Simulation summary

Rb2NaCaF6 (space group Fm-3m), at 6 GPa by HISS (remark: doubtful: a missing or small moment may come from starting with too little spin, or none) → computed band gap 0.0 eV
monoclinic Bi2MgO6 (space group C2/m, No. 12) by hybrid DFT (HSE06) → computed band gap 1.6 eV [experiment: Bi2MgO6 (P42/mnm): optical gap = 1.61 eV (diffuse reflectance)]
monoclinic Ag2LaSe4Y (space group P2/m, No. 10), at the lattice parameters of Na2LaYSe4 by PBEsol+SOC → computed band gap 1.2 eV
211 MAX phase AlCTa2 by hybrid DFT (HSE06) → computed band gap 0.0 eV [experiment: band gap = 0 eV (211 MAX phase, a metal, no gap)]
monoclinic S6SnTiZr (space group Cm, No. 8), biaxially strained by -1.6% in the (001) plane by HSE06+D3(BJ) → computed band gap 0.9 eV
cubic Ir3Nb (space group Pm-3m, No. 221), uniaxial strain ε = +3% along [111] by DFT (LDA) → computed band gap 0.0 eV
cubic AlNbO6Pb2 (space group Fm-3m, No. 225) by hybrid DFT (HSE06) → computed band gap 3.7 eV
GeSi11 (space group P3m1) by HLE17 → computed band gap 1.4 eV